DFT results

In8NiMg7F40 (P-1, No. 2) was studied in DFT-r2SCAN (remark: the magnetic order is undecided), where its magnetic moment per atom equals 0.0 μB per atom.
Within DFT-r2SCAN, V2Ru3In (P4/mmm) (remark: the magnetic order is undecided) is found to have a magnetic moment per atom of 0.1 μB per atom.
InScTe3 (Cmc21, No. 36) was studied in vdW-DF-cx, where its magnetic moment per atom equals 0.0 μB per atom.
layered perovskite Ti2Ca3O7 was studied in PBE0, where its magnetic moment per atom equals 0.0 μB per atom.
MgBa2O3 (C2/c, No. 15) was studied in DFT-r2SCAN, where its magnetic moment per atom equals 0.0 μB per atom.
Within DFT-r2SCAN, Ag16Mg7SbO32 (I-4) is found to have a magnetic moment per atom of 0.0 μB per atom.
Within r2SCAN+rVV10, Al4P6S18 (C2, No. 5) is found to have a magnetic moment per atom of 0.0 μB per atom.
HfBr (R-3m, No. 166) was studied in DFT-r2SCAN, where its magnetic moment per atom equals 0.0 μB per atom.
Pd2NdAs2 (I4/mmm, No. 139) was studied in DFT-r2SCAN (remark: 4f moments left out), where its magnetic moment per atom equals 0.0 μB per atom.
CdI2-type manganese diiodide was studied in r2SCAN+rVV10, where its magnetic moment per atom equals 0.0 μB per atom.
ScAsTe (Pnma, No. 62) was studied in r2SCANh, where its magnetic moment per atom equals 0.0 μB per atom.
Within r2SCANh, Ga8Mg16SbP7N32 (Cm, No. 8) is found to have a magnetic moment per atom of 0.0 μB per atom.
CuMg3Ca (Cmmm, No. 65) was studied in DFT-r2SCAN, where its magnetic moment per atom equals 0.0 μB per atom.
AgY2S (Cmcm, No. 63) was studied in r2SCAN+rVV10, where its magnetic moment per atom equals 0.0 μB per atom.
SnTb2Se4 (P2/m, No. 10) was studied in r2SCAN+rVV10 (remark: 4f moments left out), where its magnetic moment per atom equals 0.0 μB per atom.
Within r2SCAN+rVV10, CrTa2 (P42/mnm, No. 136) is found to have a magnetic moment per atom of 0.1 μB per atom.
lithium hexahydroaluminate (R-3, No. 148) was studied in DFT-r2SCAN, where its magnetic moment per atom equals 0.0 μB per atom.
Within r2SCAN+rVV10, Ga2Mg2Te2S3 (P-3m1, No. 164) is found to have a magnetic moment per atom of 0.0 μB per atom.
Zn8Fe4SbO32P7 (P1, No. 1) was studied in r2SCAN+U (remark: the magnetic order is undecided), where its magnetic moment per atom equals 0.3 μB per atom.
Ho2Ni3Si5 (Ibam) was studied in DFT-r2SCAN (remark: 4f moments left out), where its magnetic moment per atom equals 0.0 μB per atom.
CdY2S4 thiospinel was studied in r2SCAN+rVV10, where its magnetic moment per atom equals 0.0 μB per atom.
Within HSEsol, Sn8AlZn7As16 (I-4, No. 82) is found to have a magnetic moment per atom of 0.0 μB per atom.
Within DFT-r2SCAN, Ta2Ti4C5F (C2/m, No. 12) is found to have a magnetic moment per atom of 0.0 μB per atom.
Within DFT-r2SCAN, BiBO3 (P21/c) is found to have a magnetic moment per atom of 0.0 μB per atom.